{"compound": "ZnPt2Sc", "space_group": "I-4m2, No. 119", "method": "DFT-PBEsol", "remark": "without LO-TO splitting", "maximum zone-center phonon frequency (no LO-TO splitting) [1/cm]": 254}
{"compound": "MgRh3In2", "space_group": "P-3m1", "method": "DFT-PBEsol", "remark": "without LO-TO splitting", "maximum zone-center phonon frequency (no LO-TO splitting) [1/cm]": 281}
{"compound": "OsRuSrO6", "space_group": "P312, No. 149", "method": "SevenNet-l3i5 (machine-learned potential)", "remark": "without LO-TO splitting", "maximum zone-center phonon frequency (no LO-TO splitting) [1/cm]": 637}
{"compound": "FeCo4Ge", "space_group": "C2/m", "method": "SevenNet-l3i5 (machine-learned potential)", "remark": "without LO-TO splitting", "maximum zone-center phonon frequency (no LO-TO splitting) [1/cm]": 247}
{"compound": "Cr8Co", "space_group": "I4/mmm", "method": "DFT-PBEsol", "remark": "without LO-TO splitting", "maximum zone-center phonon frequency (no LO-TO splitting) [1/cm]": 336}
{"compound": "NiMgO3", "space_group": "Pnma, No. 62", "method": "DFT-PBEsol", "remark": "without LO-TO splitting", "maximum zone-center phonon frequency (no LO-TO splitting) [1/cm]": 634}
{"compound": "TiHf2Te6", "space_group": "R-3, No. 148", "method": "rVV10", "remark": "without LO-TO splitting", "maximum zone-center phonon frequency (no LO-TO splitting) [1/cm]": 203}
{"compound": "Zn2SeTe", "space_group": "I-42d, No. 122", "method": "PET-OMat-S (machine-learned potential)", "remark": "without LO-TO splitting", "maximum zone-center phonon frequency (no LO-TO splitting) [1/cm]": 196}
{"compound": "Zn2Au2Pd5", "space_group": "C2/m, No. 12", "method": "PET-OMAD-S (machine-learned potential)", "remark": "without LO-TO splitting", "maximum zone-center phonon frequency (no LO-TO splitting) [1/cm]": 210}
{"compound": "ScTi5Co6", "space_group": "Immm", "method": "DFT-PBEsol", "remark": "without LO-TO splitting", "maximum zone-center phonon frequency (no LO-TO splitting) [1/cm]": 320}
{"compound": "In3Pd4Hf", "space_group": "I4/mmm, No. 139", "method": "DFT-PBEsol", "remark": "without LO-TO splitting", "maximum zone-center phonon frequency (no LO-TO splitting) [1/cm]": 167}
{"compound": "Mg5Pt2", "space_group": "C2/c", "method": "DFT-PBEsol", "remark": "without LO-TO splitting", "maximum zone-center phonon frequency (no LO-TO splitting) [1/cm]": 337}
{"compound": "Cu2PdPt8", "space_group": "C2/m, No. 12", "method": "EAM (force field)", "remark": "without LO-TO splitting", "maximum zone-center phonon frequency (no LO-TO splitting) [1/cm]": 202}
{"compound": "CdAuCs2O", "space_group": "P2_1/m, No. 11", "method": "DFT-PBEsol", "remark": "without LO-TO splitting", "maximum zone-center phonon frequency (no LO-TO splitting) [1/cm]": 452}
{"compound": "HgBiAs", "space_group": "P3m1", "method": "DFT-PBEsol", "remark": "without LO-TO splitting", "maximum zone-center phonon frequency (no LO-TO splitting) [1/cm]": 142}
{"compound": "MgScAu2Si2", "space_group": "P-6m2", "method": "PET-OMat-S (machine-learned potential)", "remark": "without LO-TO splitting", "maximum zone-center phonon frequency (no LO-TO splitting) [1/cm]": 319}
{"compound": "CoZrScSi2", "space_group": "C2/m, No. 12", "method": "MACE-MPA-0 (machine-learned potential)", "remark": "without LO-TO splitting", "maximum zone-center phonon frequency (no LO-TO splitting) [1/cm]": 401}
{"compound": "SrGeOSe2", "space_group": "P2_12_12_1, No. 19", "method": "DFT-PBEsol", "remark": "without LO-TO splitting", "maximum zone-center phonon frequency (no LO-TO splitting) [1/cm]": 750}
{"compound": "Sc3Sb2Te", "space_group": "C2/m", "method": "DFT-PBEsol", "remark": "doubtful: it relaxed to a cell whose proportions differ from the given one's by over 8%; without LO-TO splitting", "maximum zone-center phonon frequency (no LO-TO splitting) [1/cm]": 226}
{"compound": "Pd7Cr3", "space_group": "C2/m, No. 12", "method": "DFT-PBEsol", "remark": "not the ground state; without LO-TO splitting", "maximum zone-center phonon frequency (no LO-TO splitting) [1/cm]": 237}
{"compound": "NbW2Mo", "space_group": "Immm", "method": "MACE-MPA-0 (machine-learned potential)", "remark": "without LO-TO splitting", "maximum zone-center phonon frequency (no LO-TO splitting) [1/cm]": 269}
{"compound": "Zn2IrY3Mg3", "space_group": "P-62m, No. 189", "method": "DFT-PBEsol", "remark": "without LO-TO splitting", "maximum zone-center phonon frequency (no LO-TO splitting) [1/cm]": 303}
{"compound": "Cu2CaBaSi2", "space_group": "P-3m1, No. 164", "method": "SevenNet-l3i5 (machine-learned potential)", "remark": "without LO-TO splitting", "maximum zone-center phonon frequency (no LO-TO splitting) [1/cm]": 274}
{"compound": "Co5TaTi6", "space_group": "Immm, No. 71", "method": "PET-OMat-S (machine-learned potential)", "remark": "without LO-TO splitting", "maximum zone-center phonon frequency (no LO-TO splitting) [1/cm]": 291}